First-principles data

Within transition-state theory on HSE06-D3(BJ)//r²SCAN+rVV10, the reaction O-SiF3* + H2O → O-SiF2(OH)* + HF (co-reactant's ligand exchange; following O-H* + SiF4 → O-SiF3* + HF; the grafted Si is bonded to one O of the surface) on (101) surface of α-cristobalite SiO2 with 4.9 Q³ silanols per nm² (computational cell spanning 1.63 nm^2) (remark: r2SCAN+rVV10 missed its lab check on barriers; a higher saddle may lie on the way) is found to have a log10 k for the surface reaction of the adsorbed reactant (k in s⁻¹, 300 °C) of 4.6 and a log10 k for the surface reaction of the adsorbed reactant (k in s⁻¹, 400 °C) of 5.5.